Computed values

At the DFT (r2SCAN) level, rhombohedral YCe₃Na₄S₈ in R3̄m, rhombohedral shows a mean Bader charge (Na) of 0.87 e, a mean Bader charge (Ce) of 1.87 e, a mean Bader charge (Y) of 2.04 e and a mean Bader charge (S) of -1.39 e. At the DFT (r2SCAN) level, tetragonal Au₄Ag₃Pt in I4/mmm, tetragonal shows a field gradient Vzz (Pt) of -2.90 ×10²¹ V/m², a field gradient's asymmetry (Pt) of 0.00, a field gradient Vzz (Au) of -5.90 ×10²¹ V/m², a field gradient's asymmetry (Au) of 0.33, a quadrupole coupling size (Au) of 78.0 MHz and a highest NQR line (Au) of 39.7 MHz. At the DFT (r2SCAN) level, Y5Sn2Ge2 in Cmce shows an elastic constant (C66) of 11.5 GPa. According to r²SCAN with HSE06 band edges, nitrogen replacing oxygen in ordoñezite (ZnSb₂O₆) (4f site at (0.31, 0.31, 0)) has a unpaired electrons (charge +1) of 2.